{"formula": "FeHfSc₃Te₂Zr₂", "sg": "Pm", "xc": "DFT (PBE)", "remark": "doubtful", "avg. distance from Zr to its 2 NNs [Å]": 2.843, "avg. distance from Hf to its 2 NNs [Å]": 2.512}